Calculated properties

the As_Ga centre near the interface of Al₂O₃-capped In₀.₅Ga₀.₅As(110) (depth 5.0 Å in In₀.₅Ga₀.₅As from interface 2, the lower (110) In₀.₅Ga₀.₅As face in contact with Al₂O₃, bonded to 4 As) was studied in r2SCAN meta-GGA (remark: one site in one model; the same calculation in HSE06 missed its lab check), where its (+1/0) charge transition level above the VBM of In₀.₅Ga₀.₅As equals 0.18 eV.
a P vacancy decorated with F near the interface of a pseudomorphic In₀.₅Ga₀.₅As layer on InP(001) (2.3 Å deep in InP, measured from interface 1) was studied in HSE06 hybrid DFT (remark: one site in one model; one charge is only metastable; includes a wider rearrangement of the stack; this method missed its lab check), where its (+1/0) charge transition level above the VBM of In₀.₅Ga₀.₅As equals -0.02 eV.